Calculated properties

At the AM05 level, Si5C (P-6m2) (-1% uniaxial strain parallel to [1-100]) shows a D(E) averaged from about 0.4 eV below to about 0.4 eV above EF of 0.140 states/eV per atom.
According to r2SCAN+SOC, HfPt2Au (I4/mmm) has a D(E) averaged from about 0.4 eV below to about 0.4 eV above EF of 0.287 states/eV per atom.
At the optB88-vdW level, Fe2CoNiPd4P4 (I-42m) shows a D(E) averaged from about 0.4 eV below to about 0.4 eV above EF of 0.440 states/eV per atom.
At the HSE06 level, Ga4Al2SbAs5 (C2) shows a D(E) averaged from about 0.4 eV below to about 0.4 eV above EF of 0.284 states/eV per atom.
At the LDA level, diniobium carbide (Nb2C) (P-3m1) shows a D(E) averaged from about 0.4 eV below to about 0.4 eV above EF of 0.526 states/eV per atom.
At the HSE06 level, CuNi5B6 (Cm) shows a D(E) averaged from about 0.4 eV below to about 0.4 eV above EF of 0.168 states/eV per atom.
According to PBEsol, BaSrGa2Si2 (Pmm2) has a D(E) averaged from about 0.4 eV below to about 0.4 eV above EF of 0.422 states/eV per atom, a largest normal-mode wavenumber at the simulation cell's Brillouin-zone center of 362.5 cm^-1 and a mixing energy relative to SrGaSi and BaGaSi in the P-6m2 structure of 6.830 meV/atom.
According to PBEsol, HfV2N3 (P-6m2) has a D(E) averaged from about 0.4 eV below to about 0.4 eV above EF of 0.411 states/eV per atom.
At the r2SCAN level, In2CuGa3O6 (C2/m) (+3% (001) biaxial strain) shows a D(E) averaged from about 0.4 eV below to about 0.4 eV above EF of 0.200 states/eV per atom, a ΔE vs. the undeformed cell of 19.85 meV/atom and an average of the two in-plane principal stresses (tension taken as positive) of 8.221 GPa.
At the PBEsol level, MnFeNiGa (Imm2) shows a D(E) averaged from about 0.4 eV below to about 0.4 eV above EF of 0.741 states/eV per atom, a spin polarization P close to the Fermi level of 55.05 %, a largest normal-mode wavenumber at the simulation cell's Brillouin-zone center of 287.0 cm^-1 and a maximum local spin moment of 2.722 Bohr magnetons.
According to r2SCAN, Mo2Ge (I4/mcm) has a D(E) averaged from about 0.4 eV below to about 0.4 eV above EF of 0.783 states/eV per atom and a largest normal-mode wavenumber at the simulation cell's Brillouin-zone center of 334.2 cm^-1.
At the WC level, Nb6TeSe (Pm-3) shows a D(E) averaged from about 0.4 eV below to about 0.4 eV above EF of 0.561 states/eV per atom.
According to LDA, SnSi4Ge3C2 (Imm2) has a D(E) averaged from about 0.4 eV below to about 0.4 eV above EF of 0.139 states/eV per atom.
According to HSE06, O3-LiMoO2 has a D(E) averaged from about 0.4 eV below to about 0.4 eV above EF of 0.188 states/eV per atom.
According to r2SCAN+D4, SiSeSF5 (Cm) has a D(E) averaged from about 0.4 eV below to about 0.4 eV above EF of 0.121 states/eV per atom.
At the SCAN+rVV10 level, CuZn3Te4 (P-43m) shows a D(E) averaged from about 0.4 eV below to about 0.4 eV above EF of 0.414 states/eV per atom.
At the HSE06 level, Pb3Si2Ge (Cm) shows a D(E) averaged from about 0.4 eV below to about 0.4 eV above EF of 0.070 states/eV per atom.
At the r2SCAN+rVV10 level, NbCr2 (I41/amd) shows a D(E) averaged from about 0.4 eV below to about 0.4 eV above EF of 1.039 states/eV per atom.
At the PBEsol level, La10CuAu (I4/mmm) shows a D(E) averaged from about 0.4 eV below to about 0.4 eV above EF of 1.347 states/eV per atom.
According to LDA, Pd3CuZn2 (P4/mmm) has a D(E) averaged from about 0.4 eV below to about 0.4 eV above EF of 0.281 states/eV per atom.
According to LDA, W2AlGaS8 (Cm) (+2.25% [010]/[100] shear strain) has a D(E) averaged from about 0.4 eV below to about 0.4 eV above EF of 0.211 states/eV per atom, a ΔE vs. the undeformed cell of 1.479 meV/atom and a shear component of the stress tensor of 1.211 GPa.
At the HSE06 level, W5VN6 (P-6m2) shows a D(E) averaged from about 0.4 eV below to about 0.4 eV above EF of 0.399 states/eV per atom.
At the HSE06 level, Mo6RuAlC4 (P-6m2) (lattice parameters set to Ti6RuAlC4 values) shows a D(E) averaged from about 0.4 eV below to about 0.4 eV above EF of 0.526 states/eV per atom.
At the LDA level, LaZr2Ga2 (Fmmm) shows a D(E) averaged from about 0.4 eV below to about 0.4 eV above EF of 1.133 states/eV per atom.
At the LDA level, FeC2N2SeS (Cm) (remark: not the ground state) shows a D(E) averaged from about 0.4 eV below to about 0.4 eV above EF of 0.530 states/eV per atom, a spin polarization P close to the Fermi level of -68.54 % and a maximum local spin moment of 3.101 Bohr magnetons.
According to LDA, Ti6Mn3Tl2In (Cmmm) has a D(E) averaged from about 0.4 eV below to about 0.4 eV above EF of 0.662 states/eV per atom.
According to LDA, Ta2VN3 (P-62c) has a D(E) averaged from about 0.4 eV below to about 0.4 eV above EF of 0.285 states/eV per atom.
According to PBEsol, Ta6ZnGa2Al3 (C2) has a D(E) averaged from about 0.4 eV below to about 0.4 eV above EF of 0.423 states/eV per atom, a largest normal-mode wavenumber at the simulation cell's Brillouin-zone center of 374.9 cm^-1 and a mixing energy relative to Ta2ZnAl and Ta2GaAl in the Amm2 structure of -8.737 meV/atom.
According to r2SCAN, LaLuNi6Cu4 (P6/mmm) has a D(E) averaged from about 0.4 eV below to about 0.4 eV above EF of 0.740 states/eV per atom, a largest normal-mode wavenumber at the simulation cell's Brillouin-zone center of 321.1 cm^-1 and a mixing energy relative to LaNi3Cu2 and LuNi3Cu2 in the P6/mmm structure of 5.857 meV/atom.
According to LDA, LaTi2Rh2 (Fmmm) has a D(E) averaged from about 0.4 eV below to about 0.4 eV above EF of 0.920 states/eV per atom.
According to HSE06, Ti5Nb (P6/mmm) has a D(E) averaged from about 0.4 eV below to about 0.4 eV above EF of 0.748 states/eV per atom, a shear modulus (VRH average) of 64.18 GPa, a modulus of elasticity (Hill average) of 166.3 GPa, a single-crystal elastic constant C11 of 216.7 GPa, a single-crystal elastic constant C12 of 126.8 GPa and a single-crystal elastic constant C13 of 56.35 GPa.
According to LDA, Ag2GaO4 (I41/a) has a D(E) averaged from about 0.4 eV below to about 0.4 eV above EF of 0.504 states/eV per atom.